With HSE06, we obtain for an O vacancy–N complex near the amorphous Al2O3/bixbyite In2O3(001) interface (1.2 Å deep in a-Al2O3, measured from interface 1) (remark: one site in one model; this method missed its lab check) a transition level above valence band of bixbyite In2O3 (+3/+2) of 1.32 eV, a transition level above valence band of bixbyite In2O3 (+2/0) of 2.01 eV and a transition level above valence band of bixbyite In2O3 (0/-1) of 2.56 eV.